PBEsol at r2SCAN's lattice run on wurtzite GaN (space group No. 186), (Sc_Ga + Si_Ga) complex, C1-symmetric defect with net charge +1 finished: mean Si–N distance (defect Si to 4 N neighbours) = 1.784 Å